[rev-vdW-DF2] Al₂La₈Ge(100) surface in C2/m, No. 12, 8.8 Å thick: density of states within about 0.2 eV of the Fermi level = 1.399 states/eV per atom
[r²SCAN] GaZnCo₂Ir₂Ti₂ in P-4m2, No. 115, Al-for-Zn substitution (Al_Zn), sublattice concentration 1/4: lattice constant a = 4.235 Å, lattice constant c = 5.982 Å, mean distance from the doped site to its 8 nearest neighbours = 2.572 Å, change in volume per atom = 0.181 %
[HSE] CoAl (cobalt aluminide) in P3m1, No. 156, (11-20) face, 4.0 Å thick: density of states within about 0.2 eV of the Fermi level = 0.145 states/eV per atom, spin polarisation near the Fermi level = 67.63 %, largest spin moment on one atom = 2.050 μB
[r2SCAN+SOC] GaIrZr₄(100) surface in I422, No. 97, 9.9 Å thick: density of states within about 0.2 eV of the Fermi level = 1.036 states/eV per atom
[r²SCAN] CaSc2MoO6 in R3, neutral Ca-on-Sc antisite (site 1 of 2), 40-atom cell, from the pure elements: formation energy = 0.80 eV
[HSE12] NiLaO₃ in R-3c, No. 167: density of states within about 0.4 eV of the Fermi level = 0.085 states/eV per atom, spin polarisation near the Fermi level = 100 %, largest spin moment on one atom = 1.285 μB
[r²SCAN] SnCuCa in P31m, No. 157, neutral Ca vacancy (V_Ca), simulation box of 27 atoms: mean outward shift of the defect site's first shell of neighbours = -0.034 Å, largest shift of a host atom = 0.131 Å
[PBEsol+D3(BJ)] Al₂RbKAs₂O in P-1, No. 2: mean electron effective mass = 0.21 m_e
[GGA-PBEsol] In2GaAs2Sb in P-3m1, (10-10) surface, 6.8 Å film: surface energy = 0.58 J/m2
[r²SCAN] Na2AgTlCl6 in R3, Cd substituting for Tl, 1 in 4: lattice constant a = 6.864 Å, lattice constant c = 18.32 Å, mean distance from the doped site to its 6 nearest neighbours = 2.644 Å, change in volume per atom = -1.082 %
[r2SCAN+D3(BJ)] Pt₂SnS₄Se₂ in P3m1, No. 156: lattice constant a = 3.637 Å, lattice constant c = 16.44 Å
[HSE12s] AgZr₂Sc₂ in I4/mmm, No. 139: density of states within about 0.4 eV of the Fermi level = 1.076 states/eV per atom